Crystal	Space group	Case	Functional	Remark	Work function [eV]
monoclinic BaIrCu	No. 12	(100) surface plane, 5.3 Å thick film	hybrid DFT (HSE06)	-	2.08
tetragonal AgCuSb	No. 129	(001) surface plane, 12.6 Å thick film	DFT (r2SCAN)	-	4.53
tetragonal TiRuPtAl	No. 99	(110) surface plane, 11.1 Å thick film	hybrid DFT (HSE06)	-	4.62
LaIrO4	P21/c	(001) surface, 11.1 Å film	DFT (PBEsol)	-	4.27
monoclinic ZrNbO4	No. 12	(001) surface plane, 6.4 Å thick film	r²SCAN+D3(BJ)	doubtful: a missing or small moment may come from starting with too little spin, or none	2.05
Ca6PdBi2	-	(10-10) film, about 7 Å thick (on the ordered crystal's own axes), with Y for the outermost Ca	TM	-	3.23
tetragonal Zr5Fe4Rh	No. 123	(101) surface plane, 6.2 Å thick film	hybrid DFT (HSE06)	-	3.66
La3CoGa3Sn2	P-62m	(10-10) surface, 6.4 Å film	GAM	-	3.25
tetragonal PuCu2Si2	No. 139	(100) surface plane, 3.9 Å thick film	DFT (r2SCAN)	not the ground state	3.92
Au2Al	-	(110) film, about 10 Å thick, with Cu for the outermost Au	DFT (PBEsol)	-	4.57
trigonal Y2ZnGa3	No. 156	(11-20) surface plane, 4.3 Å thick film	hybrid DFT (HSE06)	-	3.54
tetragonal Ru2CoAl3	No. 123	(101) surface plane, 5.6 Å thick film	DFT (r2SCAN)	-	4.20
orthorhombic CoPd5	No. 65	(100) surface plane, 3.8 Å thick film	DFT (r2SCAN)	-	4.84
Nb3Se2	-	neutral Nb vacancy (10-fold site) in a sheet, 45-atom cell	DFT (r2SCAN)	-	4.15
θ-CuGa2	-	(001) surface plane, 11.5 Å thick film	DFT-LDA	doubtful	4.92
orthorhombic Hf6In5Sb	No. 65	(010) surface plane, 19.8 Å thick film	AM05	-	3.57
hexagonal CaPtGe	No. 189	(10-10) surface plane, 6.1 Å thick film	rev-vdW-DF2	-	2.79
tetragonal Ti4N5	No. 87	(100) surface plane, 13.2 Å thick film	hybrid DFT (HSE06)	-	3.19
trigonal Ti2V4W3	No. 164	(10-11) surface plane, 10.2 Å thick film	r²SCAN+D3(BJ)	doubtful	3.67
HfPt2	-	(101) film, about 13 Å thick ({301} on the underlying tetragonal axes), with Cu for the outermost Pt	DFT (PBEsol)	-	4.35
hexagonal CoNiCu2	No. 187	(11-20) surface plane, 4.9 Å thick film	DFT (PBEsol)	-	4.57
monoclinic Mg8In3	No. 12	(110) surface plane, 8.1 Å thick film	DFT-LDA	-	3.10
hexagonal Ru4Rh3	No. 176	(0001) surface plane, 10.7 Å thick film	hybrid DFT (HSE06)	-	5.12
Ir4Rh	R-3m	(10-11) surface, 7.0 Å film	hybrid DFT (HSE06)	-	5.20
triclinic Sn2HgBi2	No. 2	(100) surface plane, 4.4 Å thick film	DFT (PBEsol)	-	4.10
MnP-type RhSb	-	(001) surface plane, 12.6 Å thick film	r²SCAN+SOC	-	4.68
Hf2TaS3Te3	-	two-dimensional structure	DFT-LDA	doubtful	4.91
ZrTiAg	-	(100) thin film, approx. thickness 9 Å, Cu instead of the outermost Ag	hybrid DFT (HSE06)	doubtful	3.53
monoclinic Hf2S3	No. 12	(010) surface plane, 15.9 Å thick film	WC	-	3.98
monoclinic NiAgSe3	No. 12	(010) surface plane, 5.8 Å thick film	BEEF-vdW	-	5.54
TiTa2Ge6	-	(001) thin film, ~14 Å thick ({0001} of the parent hexagonal lattice)	DFT (PBEsol)	-	4.33
Nb8Ge	Fmmm	(010) surface, 9.7 Å film	r²SCAN+rVV10	-	4.11